Computed values

We ran HSE06 ΔSCF on r2SCAN+rVV10 geometries on an F atom (bonded to Si of the surface; accepting an H bond from O) of reacted XeF2 (split into FXe (on O) and F (on Si)) on a-SiO₂ (4.1 OH/nm²) (surface concentration Γ = 0.69 nm⁻²) (remark: not checked against measurements; one small patch, and a learned potential made the glass; the surface is metastable, as it has a lower form; other products may be lower) and found that its F 1s XPS chemical shift referenced to the F atom bonded to Xe in the free XeF₂ molecule is 1.79 eV.